DFT results

| formula | space group | system | functional | energy of cleavage [J/m^2] |
|---|---|---|---|---|
| ZrSeTe | P3m1 | two-dimensional (2D) nanosheet, 4 ML | DFT-LDA | 0.30 |